At the MACE-MPA-0 (machine-learned potential) level, GaAlBAs₃ (#44) shows a Voigt–Reuss–Hill shear modulus of 34.60 GPa, an aggregate Young's modulus Y (VRH) of 90.13 GPa, a Poisson's ratio (Hill) of 0.302, a Vickers hardness (empirical model) of 5.224 GPa, a polycrystalline longitudinal elastic wave velocity v_l of 5.179 km s⁻¹ and an aggregate shear-wave velocity V_S of 2.756 km s⁻¹.